First-principles data

r²SCAN+rVV10 gives Se2 Ti1 (P63mc) a lowest optical phonon at the zone centre (negative if imaginary) of 21.63 cm⁻¹.